DFT results

a learned potential, harmonic, on a structure that the potential relaxed and DFT didn't run on Lu3AlO6 (space group R-3) finished: lowest Γ-point optical phonon frequency from a machine-learned potential (negative if imaginary) = 97 1/cm, highest Γ-point phonon frequency without LO-TO splitting (machine-learning potential) = 673 1/cm, MLIP-predicted frequency of the softest cell-doubling mode (negative for an unstable mode) = 69 1/cm, wavenumber of the largest imaginary mode from a machine-learned force field (written as negative, 0 if absent) = 0 1/cm, MLIP maximum phonon frequency = 702 1/cm, mean phonon frequency ⟨ω⟩ (MLIP) = 359 1/cm
a learned potential, harmonic, on a structure that the potential relaxed and DFT didn't run on Al2Se2S (space group Cc) finished: lowest Γ-point optical phonon frequency from a machine-learned potential (negative if imaginary) = 75 1/cm, highest Γ-point phonon frequency without LO-TO splitting (machine-learning potential) = 501 1/cm, MLIP-predicted frequency of the softest cell-doubling mode (negative for an unstable mode) = 50 1/cm, wavenumber of the largest imaginary mode from a machine-learned force field (written as negative, 0 if absent) = 0 1/cm, MLIP maximum phonon frequency = 547 1/cm, mean phonon frequency ⟨ω⟩ (MLIP) = 239 1/cm
a learned potential, harmonic, on a structure that the potential relaxed and DFT didn't run on CsPbBr2Cl (space group Cmcm), element: Cl finished: lowest Γ-point optical phonon frequency from a machine-learned potential (negative if imaginary) = 27 1/cm, highest Γ-point phonon frequency without LO-TO splitting (machine-learning potential) = 224 1/cm, MLIP-predicted frequency of the softest cell-doubling mode (negative for an unstable mode) = 18 1/cm, wavenumber of the largest imaginary mode from a machine-learned force field (written as negative, 0 if absent) = 0 1/cm, MLIP maximum phonon frequency = 224 1/cm, mean phonon frequency ⟨ω⟩ (MLIP) = 80 1/cm
a learned potential, harmonic, on a structure that the potential relaxed and DFT didn't run on Ni8Co3SnP8O32 (space group P1) finished: lowest Γ-point optical phonon frequency from a machine-learned potential (negative if imaginary) = 73 1/cm, highest Γ-point phonon frequency without LO-TO splitting (machine-learning potential) = 1147 1/cm, MLIP-predicted frequency of the softest cell-doubling mode (negative for an unstable mode) = 45 1/cm, wavenumber of the largest imaginary mode from a machine-learned force field (written as negative, 0 if absent) = 0 1/cm, MLIP maximum phonon frequency = 1158 1/cm, mean phonon frequency ⟨ω⟩ (MLIP) = 470 1/cm
a learned potential, harmonic, on a structure that the potential relaxed and DFT didn't run on YKP2O7 (space group Cmcm) finished: lowest Γ-point optical phonon frequency from a machine-learned potential (negative if imaginary) = 23 1/cm, highest Γ-point phonon frequency without LO-TO splitting (machine-learning potential) = 1183 1/cm, MLIP-predicted frequency of the softest cell-doubling mode (negative for an unstable mode) = -18 1/cm, wavenumber of the largest imaginary mode from a machine-learned force field (written as negative, 0 if absent) = -18 1/cm, MLIP maximum phonon frequency = 1287 1/cm
a learned potential, harmonic, on a structure that the potential relaxed and DFT didn't run on Ag24Sb7PS32 (space group Cm) finished: lowest Γ-point optical phonon frequency from a machine-learned potential (negative if imaginary) = 12 1/cm, highest Γ-point phonon frequency without LO-TO splitting (machine-learning potential) = 548 1/cm, MLIP-predicted frequency of the softest cell-doubling mode (negative for an unstable mode) = 10 1/cm, wavenumber of the largest imaginary mode from a machine-learned force field (written as negative, 0 if absent) = 0 1/cm, MLIP maximum phonon frequency = 551 1/cm, mean phonon frequency ⟨ω⟩ (MLIP) = 175 1/cm
a learned potential, harmonic, on a structure that the potential relaxed and DFT didn't run on Zn8Y2Ba2O13 (space group Cm) finished: lowest Γ-point optical phonon frequency from a machine-learned potential (negative if imaginary) = -70 1/cm, highest Γ-point phonon frequency without LO-TO splitting (machine-learning potential) = 649 1/cm, MLIP-predicted frequency of the softest cell-doubling mode (negative for an unstable mode) = -71 1/cm, wavenumber of the largest imaginary mode from a machine-learned force field (written as negative, 0 if absent) = -71 1/cm, MLIP maximum phonon frequency = 666 1/cm
a learned potential, harmonic, on a structure that the potential relaxed and DFT didn't run on La3Ga5SiO14 (space group P3) finished: lowest Γ-point optical phonon frequency from a machine-learned potential (negative if imaginary) = 65 1/cm, highest Γ-point phonon frequency without LO-TO splitting (machine-learning potential) = 965 1/cm, MLIP-predicted frequency of the softest cell-doubling mode (negative for an unstable mode) = 22 1/cm, wavenumber of the largest imaginary mode from a machine-learned force field (written as negative, 0 if absent) = 0 1/cm, MLIP maximum phonon frequency = 998 1/cm, mean phonon frequency ⟨ω⟩ (MLIP) = 377 1/cm
a learned potential, harmonic, on a structure that the potential relaxed and DFT didn't run on Ba15CaHf16O48 (space group Cm), element: Ca finished: lowest Γ-point optical phonon frequency from a machine-learned potential (negative if imaginary) = 42 1/cm, highest Γ-point phonon frequency without LO-TO splitting (machine-learning potential) = 835 1/cm, wavenumber of the largest imaginary mode from a machine-learned force field (written as negative, 0 if absent) = 0 1/cm, MLIP maximum phonon frequency = 835 1/cm, mean phonon frequency ⟨ω⟩ (MLIP) = 287 1/cm, ω_upper/ω_lower of the lowest phonon gap (MLIP, 1 if none) = 1.2
a learned potential, harmonic, on a structure that the potential relaxed and DFT didn't run on AlGa2InO6 (space group Pna2_1) finished: lowest Γ-point optical phonon frequency from a machine-learned potential (negative if imaginary) = 51 1/cm, highest Γ-point phonon frequency without LO-TO splitting (machine-learning potential) = 805 1/cm, MLIP-predicted frequency of the softest cell-doubling mode (negative for an unstable mode) = 39 1/cm, wavenumber of the largest imaginary mode from a machine-learned force field (written as negative, 0 if absent) = 0 1/cm, MLIP maximum phonon frequency = 820 1/cm, mean phonon frequency ⟨ω⟩ (MLIP) = 408 1/cm
a learned potential, harmonic, on a structure that the potential relaxed and DFT didn't run on Lu12Sb3PO28 (space group C2/m) finished: lowest Γ-point optical phonon frequency from a machine-learned potential (negative if imaginary) = -73 1/cm, highest Γ-point phonon frequency without LO-TO splitting (machine-learning potential) = 856 1/cm, MLIP-predicted frequency of the softest cell-doubling mode (negative for an unstable mode) = -72 1/cm, wavenumber of the largest imaginary mode from a machine-learned force field (written as negative, 0 if absent) = -73 1/cm, MLIP maximum phonon frequency = 857 1/cm
a learned potential, harmonic, on a structure that the potential relaxed and DFT didn't run on V7RhSr16O32 (space group P4/mmm) finished: lowest Γ-point optical phonon frequency from a machine-learned potential (negative if imaginary) = -276 1/cm, highest Γ-point phonon frequency without LO-TO splitting (machine-learning potential) = 822 1/cm, MLIP-predicted frequency of the softest cell-doubling mode (negative for an unstable mode) = -307 1/cm, wavenumber of the largest imaginary mode from a machine-learned force field (written as negative, 0 if absent) = -307 1/cm, MLIP maximum phonon frequency = 835 1/cm